Compound	Space group	System	Theory	Remark	Result
hexagonal Ru (ruthenium metal)	P6<sub>3</sub>/mmc, #194	Y substituting for Ru at the unstable stacking fault for 1/3[-12-10] slip on (10-10)	PBEsol on r2SCAN geometries	not checked against measurements; the reference site may not be converged	E<sub>seg</sub> at the site nearest the fault plane, negative for binding -1.389 eV
hexagonal Ti<sub>5</sub>Si<sub>3</sub> (pentatitanium trisilicide)	P6<sub>3</sub>/mcm, #193	-	DFT-HSE06	not checked against measurements; this method has a lower state, which isn't used	specific Sharvin conductance, (0001) plane 0.368 ×10¹⁵ S/m²; specific Sharvin conductance, (10-10) plane 0.261 ×10¹⁵ S/m²; specific Sharvin conductance, (11-20) plane 0.260 ×10¹⁵ S/m²; specific Sharvin conductance, (10-11) plane 0.348 ×10¹⁵ S/m²; orientation-averaged ballistic conductance per unit area 0.316 ×10¹⁵ S/m²
tBuOH adsorbed on a free monolayer of MoS2	-	molecular adsorption, coverage 0.72 nm⁻²	RPBE-D3//r2SCAN+rVV10	not checked against measurements	E<sub>ad</sub> (negative values indicate attraction to the surface) -0.34 eV
sixth transition state in the aqueous cleavage of the Si-O bond of Si(OH)F2-OSiH3 (a cluster model of SiO2) by two HF	-	3 further explicit waters, etchant at 1 mol/L, its parts already together, associative path; at this point: Si-O breaks and H transfer	ωB97M-V/SMD//B3LYP-D4	-	Si-O Wiberg bond order (bond to the leaving group) 0.05; central Si atomic charge (IAO) 2.06 e; IAO-derived partial atomic charge on the O being displaced -0.87 e
cleavage of hydrogen from surface-bound CH<sub>3</sub>CH(CH<sub>3</sub>)CH<sub>3</sub>, with CH<sub>3</sub>CH(CH<sub>2</sub>)CH<sub>3</sub> and H both staying adsorbed, on Al<sub>3</sub>Ta(110) terminated by aluminum	-	-	rev-vdW-DF2	this method missed its lab check	forward activation barrier from the adsorbed reactant 1.66 eV; E<sub>a</sub>,app (from the gas-phase reactant) 1.31 eV
*Al(N(CH<sub>3</sub>)<sub>2</sub>)3 + *IrF<sub>6</sub> → *Al(N(CH<sub>3</sub>)<sub>2</sub>)3F + *IrF<sub>5</sub> step over the Al–Ir-terminated IrAl (110) facet	-	-	harmonic transition-state theory on r2SCAN+rVV10//rev-vdW-DF2	the same calculation in rev-vdW-DF2 missed its lab check on barriers; only an estimate, as no saddle converged	300 °C reverse rate constant per site at unit coverages, log10(k/s⁻¹) -7.5
triclinic ordered GeSe<sub>0.75</sub>S<sub>0.25</sub>	P-1, #2	Cu<sub>i</sub> center, atomically ordered alloy, growth limit most favourable to defect formation, copper chemical potential of -0.37 eV measured from the element	r2SCAN+rVV10 with HSE06 band edges	a lower state may be missing; not checked against measurements	energy of formation for net charge +1 with the electron chemical potential at the VBM 0.45 eV; defect formation enthalpy with the Fermi energy at midgap 1.18 eV
AlCl/Mo(321) adsorption system	-	-	RPBE//rev-vdW-DF2	the same calculation in rev-vdW-DF2 missed its lab check on binding energies	harmonic Gibbs free energy of adsorption at 10 Pa and 200 °C -1.78 eV; harmonic Gibbs free energy of adsorption at 10 Pa and 300 °C -1.53 eV; harmonic Gibbs free energy of adsorption at 10 Pa and 400 °C -1.29 eV
H in place of N at the 180° domain wall on (10-10) in wurtzite AlN	-	the zigzag inversion boundary IDB*, charge +2, one defect per 93 Å² of wall, wall moving held flat	HSE06 on r2SCAN+rVV10 geometries	not checked against measurements	activation energy for motion of an equal area of pristine domain wall 3.071 eV
β-Si<sub>3</sub>N<sub>4</sub>(0001) with surface densities of 6.0 nm⁻² for NH<sub>2</sub> and 6.0 nm⁻² for NH	-	band of the symmetric C-H stretch of CH3 bonded to Si (2 modes per cell) at the reacting site after the step N-H* + SiMe2(NMe2)2 → N-SiMe2(NMe2)* + HNMe2, A<sub>cell</sub> = 1.5 nm²	r2SCAN+rVV10	such values missed their lab check in r2SCAN+rVV10; the product may have lower forms	lowest harmonic frequency in the band 2997 cm^-1; harmonic wavenumber of the highest mode in the band 3001 cm^-1
SiO<sub>2</sub> (silicon dioxide)	-	struck O lattice atom, low-quartz structure, supercell of 180 atoms at 0 K, struck atom bound to 2 Si and launched along [-0.78 1 -0.22 -0.16], 89° from the vector to one of them, O at forward distance 3.5 Å and lateral offset 0.8 Å	r2SCAN molecular dynamics	-	maximum PKA displacement at a recoil energy of 11.9 eV 1.91 Å; maximum PKA displacement at a recoil energy of 13.1 eV 3.39 Å; maximum PKA displacement at a recoil energy of 14.3 eV 3.49 Å
BPSG dielectric containing three boron and two phosphorus atoms per 14 silicon atoms (represented by Si<sub>28</sub>B<sub>6</sub>P<sub>4</sub>O<sub>75</sub>)	-	reaction P-O + NH3 → P-NH2 + H-O of one molecule with one P-O bond, scission of one typical 1.58 Å bond, first shell of attacked P: 4 O, of departing O: 1 B + 1 P, O-centered angle involving this bond 140°	r2SCAN+rVV10	not checked against measurements; the glass is a bond-switching model; other bonds change too	energy of the molecular precursor state relative to the gas-phase molecule plus the empty glass -0.79 eV
Cu<sub>2</sub>O(100) surface bearing 5.6 bridging OH groups per nm², representing the native oxide of copper	-	H2O adsorbed on a full inhibitor layer of 3-hexyne (bound by hexyne + H* → C6H11*; 2.8 per nm²), slab cell with a surface area of 1.43 nm²	r2SCAN+rVV10	-	closest approach of the molecule's O to any surface H atom 1.76 Å; closest approach of the molecule's H to any surface O atom 1.77 Å; net charge of the adsorbed molecule by Bader charge analysis 0.00 e
ZnInGaO4	R3m	Rh on In's site	DFT-HSE06	less sure for a partly filled d or f shell; a charge may not be stable; the host's gap may be too narrow	trap level E<sub>t</sub> − E<sub>v</sub> (+2/+1) 0.13 eV; trap depth E<sub>c</sub> − E<sub>t</sub> (+2/+1) 2.90 eV
interstitial Ru in amorphous TiO<sub>2</sub>	-	charge state q = 0, lowest-energy site per supercell, averaged over supercells	DFT-r2SCAN	a learned potential made the glass	net atomic charge of Ru from Bader analysis 0.66 e; total magnetic moment 0 μB
gaseous SnCl(OEt)⁻	-	doublet, anion of: chloro(ethoxo)tin	ωB97X-D3(BJ)	-	tin–chlorine distance 2.516 Å; tin–oxygen distance 2.053 Å; Cl–Sn–O valence angle 95 degrees
O vacancy in amorphous Ga–Zn–O with a cation ratio Ga:Zn of 1:2	-	averaged over 3 sites whose O site has 2 Ga and 2 Zn neighbours	DFT-HSE06	a learned potential made the glass; not checked against measurements	lowest single-step vacancy migration energy, charge state +2 0.74 eV
amorphous Si-O-C network in which 9% of the atoms are C and none are H (model stoichiometry Si<sub>42</sub>C<sub>10</sub>O<sub>64</sub>)	-	one H2O molecule, saddle-point configuration at one amorphous cell's bottleneck, nearest atom 2.4 Å from the bottleneck center in the gas-free matrix, minimum penetrant–matrix distance H–O 1.98 Å	r2SCAN+rVV10	the glass is a bond-switching model; for the intact gas, which may also react with the glass; the gas only turns or shifts at the saddle; the top is approximate, as no saddle converged	ω<sub>harm</sub> of the guest (7th highest mode, fixed host) 230 cm^-1; ω<sub>harm</sub> of the guest (8th highest mode, fixed host) 100 cm^-1
atomic fluorine on the bare MgO(100) surface	-	0.71/nm² coverage	rev-vdW-DF2//r2SCAN+rVV10	not checked against measurements	E<sub>ad</sub> (negative values indicate attraction to the surface) -2.32 eV; E(adsorbate/surface) − E(surface) − ½E(F<sub>2</sub>) -1.14 eV
gas-phase reaction MoOF4 + NH3 → MoOF3(NH2) + HF	-	-	ωB97M(2)//PBE0-D3(BJ)	not checked against measurements	298 K reaction enthalpy 51.9 kJ mol⁻¹
cubic yttria	-	(Ge<sub>Y</sub> + Va<sub>Y</sub>) complex, lowest-energy state along the hop path	DFT-HSE06	a rival form or path lies close; not checked against measurements	relaxation volume for q = -2, E<sub>F</sub> at the VBM -3.4 Å^3; relaxation volume in charge state -2 with the Fermi level at the conduction band minimum -12.7 Å^3
p(2×2)-reconstructed clean Si(100) with buckled dimers	-	one impact of a neutral 35 eV Ar atom, normally incident on a substrate at 0 K, aimed 0.1 Å off the outermost silicon atom, along a line 0.10 Å from top-layer silicon and 1.82 Å from silicon 1.4 Å beneath the top	r2SCAN molecular dynamics	one trajectory, not a mean	final kinetic energy E<sub>k</sub> of the atoms left behind after a 459 fs simulation 7.51 eV; end-of-run PE gain (after 459 fs) 11.63 eV; energy lost to the surrounding solid (modeled as damping) by the end of the simulation at 459 fs 14.48 eV
bond scission of adsorbed AlH<sub>3</sub> that gives AlH<sub>2</sub>* and H* on rhodium (111)	-	-	rev-vdW-DF2	this method missed its lab check	forward activation barrier from the adsorbed reactant 0.03 eV; E<sub>a</sub>,app (from the gas-phase reactant) -3.71 eV
tetragonal (P42/nmc) HfO<sub>2</sub>:Ca with Ca at a cation-site fraction of 3.12% and compensating V_O at an O-site fraction of 1.56%	-	film constrained in plane to the (111) net of the polar phase, biaxially strained by +2%, own lowest-energy orientation, alloy modeled by one Hf<sub>31</sub>CaO<sub>63</sub> SQS	r2SCAN+rVV10	the tetragonal cell is distorted, and is tetragonal only on average	crystal volume per cation-sublattice site 33.65 Å^3; in-plane film stress, averaged over the two in-plane directions (tensile > 0) 2.6 GPa